Simulation summary

r²SCAN+rVV10 predicts that the reaction Si-N + H2O → Si-OH + H-N of one molecule with one Si-N bond in non-crystalline Si2N2O (one representative bond, d(Si–N) = 1.75 Å, forming ∠Si–N–Si = 90° and 151°, attacked Si bound to 4 N, leaving N to 3 Si) (remark: barely checked against measurements; a learned potential made the glass; other bonds change too; probably about 0.2 eV too low, to judge by coupled cluster on molecules; includes the molecule's move from another atom, where it may react more easily) has an activation barrier (from the molecule's lowest state beside the bond) of 2.34 eV. harmonic transition-state theory on r²SCAN+rVV10//rev-vdW-DF2 predicts that SiHN(CH3)2_ad → SiN(CH3)2_ad + H_ad on PtSi (011) (Si-terminated, axes b < a < c) (remark: the same calculation in rev-vdW-DF2 missed its lab check on barriers) has a log10 of the forward rate constant in s⁻¹ (200 °C) of 6.8, a log10 of the forward rate constant in s⁻¹ (300 °C) of 7.9, a log10 of the forward rate constant in s⁻¹ (400 °C) of 8.7 and a log10 of the backward rate constant in s⁻¹ (300 °C, per site at unit coverages) of 6.2. vdW-DF2 gives MeOH adsorbed on Ru(0001), with a quarter layer of O in hcp hollows (2×2) (coverage 0.99 per nm², intact) a shortest bond from adsorbate O to surface Ru of 2.34 Å. r²SCAN with semicore states predicts that an O atom (bonded to 1 Ga and 3 Zn at 1.89 to 2.17 Å) in amorphous InGaZnO4 (defect-free, quenched sample 5) (remark: such values missed their lab check; a learned potential made the glass) has a quadrupole coupling C_Q of ¹⁷O of 4.47 MHz. rev-vdW-DF2//r²SCAN+rVV10 gives the removal of one surface atom as H2O(g) on initially clean (10-10) facet of wurtzite-phase ZnO with HCl adsorbed to an areal density of 1.5 × 10¹⁴ cm⁻² (cell area 1.34 nm²) (remark: not checked against measurements; an upper bound) a removal energy (at the easiest site found, with any ligands taken from the surface) of 1.99 eV. r2SCAN gives silicon (space group Fd-3m) substitutionally doped with carbon to 9.2×10²⁰ atoms/cm³ (1.85 atomic percent) (periodically repeated neutral impurity with -43m point symmetry, at the pure host's r2SCAN lattice constants) (remark: not checked against measurements) a mean nearest-neighbor distance of C of 2.052 Å, a displacement of C from the lattice site of 0.00 Å and a mean nearest-neighbor distance of the replaced atom in the undoped host of 2.357 Å. r²SCAN-D4/SMD//B3LYP-D4 with 12 explicit outer waters predicts that the aqueous equilibrium [Mg(NH2OH)(H2O)5]²⁺ ⇌ [Mg(NH2OH)(OH)(H2O)4]⁺ + H⁺ (ligand, in any protonation state: hydroxylamine) (remark: the same calculation in ωB97M-V/SMD missed its lab check; the method's mean absolute error on like measurements is 2.6 log units) has a pKa at 25 °C of 6.0. B3LYP-D4/C-PCM gives the third transition state in the aqueous cleavage of the Si-H bond of Si(OSiH3)2(SiH3)-H (a cluster model of silicon's native oxide) by HF2⁻ (3 further explicit waters, etchant at 1 mol/L, associative path; at this point: Si-H breaks and H transfer) a Si-H distance (bond to the leaving group) of 2.068 Å and a magnitude of the imaginary frequency of 313 cm-1. r2SCAN gives Ge-doped, O-deficient polar orthorhombic Pca2_1 ZrO2 with Ge on 6.25% of cation sites and uncompensated vacancies on 1.56% of O sites (zero external stress, single Zr30Ge2O63 SQS cell, concerted ferroelectric switching by O migration across the cation layers via Pbcm) (remark: not checked against measurements) a switching barrier of 143.6 meV per formula unit, an energy of the reversed state relative to the start, with the dopants left in place of 4.5 meV per formula unit and a spontaneous polarization (half the charge switched along c) of 74.0 μC/cm². HSE06 gives the Sc interstitial in silicon (Si) (net charge 0, spin state S = 3/2, defect symmetry ~Td) (remark: the ground state is unsure; sensitive to the k-mesh) a net spin on all the Sc atoms of 0.67 electrons and a net spin on all the Si atoms of 2.33 electrons. LAK on r²SCAN geometries predicts that a Ga atom (bonded to 4 O; 3.15 Å from the defect) at interstitial H (charge -1; as H on metal; nearest metals Ga at 1.6 Å, Ga at 2.9 Å, Ga at 3.1 Å, In at 3.2 Å and In at 3.2 Å) in amorphous phase of In-Ga-Zn-O with 1:4:1 cation stoichiometry (remark: such values missed their lab check; a learned potential made the glass; usually not the lowest form at this charge; includes a lasting rearrangement of the glass) has a quadrupole coupling C_Q of ⁷¹Ga of 10.9 MHz. r²SCAN-D4/SMD//B3LYP-D4 with no outer waters gives the aqueous conversion of [TiCl(OH)3(H2O)2] (distorted octahedral, singlet) to [TiCl(OH)3] (tetrahedral, singlet) (balanced with H2O(l)) (remark: not checked against measurements) a standard Gibbs energy change at 25 °C of 2.7 kJ/mol. ωB97M-V/SMD//B3LYP-D4 with 12 explicit outer waters gives the aqueous [TeCl(OH)3(H2O)2] complex (octahedral coordination, spin singlet) a total intrinsic atomic orbital charge on the outer waters of 0.13 e. HSE06 on r²SCAN geometries gives a Zn atom (bonded to 5 O; to 4 O without the defect; 2.52 Å from the defect) at interstitial H (charge -1; as a hydroxyl; nearest metals Zn at 2.4 Å, Zn at 2.5 Å, In at 2.5 Å, Zn at 2.5 Å and In at 2.9 Å) in amorphous phase of In-Ga-Zn-O with 5:1:6 cation stoichiometry (remark: such values missed their lab check; a learned potential made the glass; metals trap two of the electrons, and in HSE06 such forms are almost never as stable as charge +1; includes a lasting rearrangement of the glass) a quadrupole coupling C_Q of ⁶⁷Zn of 30.4 MHz. r²SCAN with spin–orbit coupling + Boltzmann transport with a constant relaxation time gives Li5Tl2 in #166 (r²SCAN geometry) (remark: the same calculation in r2SCAN missed its lab check on Hall coefficients for a constant mean free path; a component's sign depends on the scattering that is assumed) an ordinary weak-field Hall coefficient at 295 K (negative if electron-like) (field along a) of -1.28 ×10⁻¹⁰ m³/C, an ordinary weak-field Hall coefficient at 295 K (negative if electron-like) (field along c) of 1.85 ×10⁻¹⁰ m³/C and an ordinary weak-field Hall coefficient at 295 K (negative if electron-like) (averaged over directions) of -0.236 ×10⁻¹⁰ m³/C. BEEF-vdW on rescaled rev-vdW-DF2 geometries gives one S atom filling a single Rh vacancy 2.3 Å beneath the Al/Rh-terminated (110) facet of RhAl (S displaced from the lattice site after relaxation) (remark: the same calculation in rev-vdW-DF2 missed its lab check on pure metals) a substitution energy (S taken from gaseous H2S minus H2, Rh returned to solid Rh) of 3.10 eV and a segregation energy (from the like site 4.3 Å deep, negative if this site is favored) of -0.77 eV.